{"formula": "LaBi₈Fe₇(BO₃)₁₆", "sg": "P1̄", "xc": "r2SCAN+U", "remark": "the magnetic order is undecided", "net magnetic moment μ [Bohr magnetons per atom]": 0.06}